DFT results

InGa2Sb3 [P3m1], S substituting for Sb (next to 3 Ga and 1 In), 1 in 12 / DFT (PBE) / ΔE<sub>sub</sub>: 0.05 eV
HfN [P63/mmc], (10-10) surface, 10.8 Å film / rev-vdW-DF2 / workfunction: 4.12 eV [experimental value: HfN (Fm-3m): work function = 3.7 eV]
InGaSeTe [R3m] / PET-OMAD-S+D3(BJ) (machine-learned potential) / elastic tensor component C<sub>44</sub>: 16.18 GPa / Voigt-Reuss-Hill Poisson ratio ν<sub>VRH</sub>: 0.257
NbW<sub>2</sub>Si<sub>6</sub> [C2/m] / DFT (PBEsol) / computed VBM–CBM gap: 0.00 eV
AuCu<sub>3</sub>OS [R3m], (11-20) surface, 13.1 Å film / optB88-vdW / IP: 5.42 eV
HfZrO<sub>4</sub> [I4<sub>1</sub>/a], Cu<sub>Zr</sub>, 1 in 4 / MACE-MPA-0 (machine-learned potential) / ΔE<sub>sub</sub>: 10.77 eV
Fe<sub>3</sub>C, film with its surfaces parallel to the (100) planes, about 8 Å thick / revPBE / mean density of states in a window of roughly ±0.2 eV centred on E<sub>F</sub>: 0.861 states/eV per atom / spin polarization around the Fermi energy: -39.03 % / maximum atom-resolved spin moment: 2.820 μB
Sc<sub>2</sub>Al<sub>3</sub>InN<sub>6</sub> [C2/m] / PET-MAD-S 1.6 (machine-learned potential) / volume: 10.2 A^3/atom
MnPtSe4, sheet / r2SCAN meta-GGA / EA: 5.13 eV
WMoTe4 [Pmma], sheet, 1 layer / DFT-LDA / EA: 3.95 eV
In<sub>2</sub>Al<sub>3</sub>As<sub>5</sub> [R3m] / PET-MAD-S 1.6+D3(BJ) (machine-learned potential) / enthalpy of formation: -0.48 eV/atom
MoReS<sub>2</sub>Te<sub>2</sub> [Imm2], Te<sub>i</sub><sup>×</sup>, 24-atom cell / r2SCAN meta-GGA / mean density of states in a window of roughly ±0.4 eV centred on E<sub>F</sub>: 0.315 states/eV per atom
NbMo2 [P-3m1] / r2SCAN meta-GGA (remark: doubtful) / average Fermi velocity: 7.646 10⁵ m/s
BiSbSe<sub>2</sub>Te [R-3m], nanosheet, 3 layers / PBE+D3(BJ) / cleavage energy E<sub>cl</sub>: 0.43 J/m^2
Au3In [Pmmn], (100) surface, 4.7 Å film / DFT (PBEsol) / γ<sub>surf</sub>: 0.80 J/m^2
CoRu [P4/mmm], Cu<sub>Ru</sub>, 1 in 16 / r2SCAN meta-GGA (remark: doubtful) / total magnetization of the cell: 24.81 μB
WSSe, sheet / BLYP (remark: doubtful) / EA: 4.16 eV
ScGaN<sub>2</sub> [Fd-3m], (001) surface, 8.7 Å film / DFT (PBEsol) / γ<sub>surf</sub>: 1.08 J/m^2
In2S3 [R-3c], (10-11) surface, 11.0 Å film / WC / EA: 5.46 eV
AuZnGa [P-62m], (10-10) surface, 18.8 Å film / r2SCAN meta-GGA / mean density of states in a window of roughly ±0.2 eV centred on E<sub>F</sub>: 0.330 states/eV per atom
Ga<sub>4</sub>AlAs<sub>5</sub> [Cm] / DFT-LDA / effective mass of electrons: 0.03 mₑ
KLiTa<sub>2</sub>O<sub>6</sub> [R3] / DFT (PBE) / lattice parameter a: 5.634 Å / cell length c: 14.09 Å
Al6WO12 [R-3] / DFT (PBEsol) (remark: doubtful: it includes the strain energy of another functional's geometry) / enthalpy of formation: -2.79 eV/atom
cristobalite-type AlPO<sub>4</sub> [I-4] / PBE0@PBE / computed VBM–CBM gap: 8.24 eV [experimental value: AlPO4 (phase not stated): optical gap = 8.1 eV]
MgZn<sub>3</sub>S<sub>3</sub>Se [Cm], (010) surface, 9.7 Å film / HSE06+D3(BJ) / computed lowest direct bandgap: 3.731 eV
GeSnSi<sub>2</sub>O<sub>8</sub> [Pmmm] / DFT (PBE) / volume: 9.7 A^3/atom
In3Al2GaSe6 [Cm] / PBE+D3(BJ) / bulk modulus B: 29 GPa
Al<sub>2</sub>InGa<sub>5</sub>As<sub>8</sub> [Cm] / DFT (PBE) / volume: 24.4 A^3/atom
3R-WS<sub>2</sub>, nanosheet, 1 layer / DFT (PBE) (remark: doubtful: it includes the strain energy of another functional's geometry) / enthalpy of formation: -0.90 eV/atom
Nb<sub>2</sub>W<sub>2</sub>S<sub>7</sub>Se [P3m1], V<sub>S</sub><sup>×</sup> (site 4 of 7), 36-atom cell / PBE+D3(BJ) (remark: doubtful: the average over energy may be far from the value at the Fermi level itself, and can even change the other way) / mean density of states in a window of roughly ±0.4 eV centred on E<sub>F</sub>: 0.392 states/eV per atom
Pb<sub>3</sub>SiC<sub>2</sub>, nanosheet / DFT (PBE) (remark: doubtful) / workfunction: 4.48 eV
GeCSi8 [P1] / HSE06 hybrid DFT / computed VBM–CBM gap: 0.66 eV